Calculated properties

SrPb2NpO6 (R3) by r²SCAN+U => per-atom electron population of the occupied Np(5f) states 3.5, DOS-weighted average of E − E<sub>VBM</sub> over occupied Np 5f states -1.40 eV, per-atom electron population of the occupied O(2p) states 4.8, DOS-weighted average of E − E<sub>VBM</sub> over occupied O 2p states -2.03 eV